Computed values

HSEsol predicts that B4PAs2Sb (space group R3m) has a calculated max. energy gap near E_F of 1.110 eV and a calculated electronic gap between occupied and empty levels of 1.110 eV.
r²SCAN gives ordered SrMg0.25Zn0.75 (space group Pmm2) an a-axis lattice constant of 4.698 Å, a unit-cell parameter b of 4.778 Å and a cell length c of 11.91 Å.
r²SCAN gives RbKCl2F12 (space group R-3) (remark: doubtful) a conduction-band effective mass of 3.48 m_0.
rVV10 gives the point defect Mn_i^{0} in MnAt2 (space group C2/m) (36 atoms/cell) (remark: doubtful: the moment doesn't fit the electron count, so bands are partly filled on this k-mesh) a net spin magnetization integrated over the cell of 4.31 Bohr magnetons and a highest spin magnetic moment among all atomic sites of 4.445 Bohr magnetons.
SG4 gives HfTi3Ta4Si4 (space group Amm2) an atomic volume of 16.6 Å^3/atom.
LAK gives the point defect V_N^{0} in RbC2N2I3 (space group Pmmn) (32-atom simulation cell, with respect to the elemental phases) (remark: doubtful: it includes the strain energy of another functional's geometry) a ΔE_f of 3.91 eV.
GGA-PBEsol gives Y3GaSi3 (space group Imm2) a N(E) within ~0.2 eV of E_F of 0.410 states/eV per atom.
HISS gives Ag5Al (010) (space group Cmmm) (thickness t = 6.0 Å) (remark: doubtful) a work function of 4.27 eV.
v2-sregTM predicts that WMoIrAg (010) (space group Pmm2) (thickness t = 15.7 Å) has a work function of 4.98 eV.
HSEsol gives V2WCr3 (100) (space group Cmmm) (thickness t = 6.2 Å) a N(E) within ~0.2 eV of E_F of 0.902 states/eV per atom.
r²SCAN predicts that MgCdSSe (010) (space group Pm) (thickness t = 18.7 Å) has a CBM depth below vacuum of 3.90 eV.
GGA-PBEsol predicts that the point defect Ba_i^{0} in Ba8Bi5Se (space group I-4) (28-atom simulation cell, with respect to the elemental phases) has a ΔE_f of -0.06 eV.